First-principles data

1. wurtzite AlN, N$_{i}$-Ge$_{Al}$ complex, charge +1, spin 1/2, about Cs symmetry, nucleus: Al with 4 N at 1.86 to 1.88 Å, 1.88 Å from the atom with the most spin: PBEsol on HSE06 geometries quadrupole coupling constant C$_{Q}$(²⁷Al) 8.67 MHz, Voronoi spin population of the atom 0.009 electrons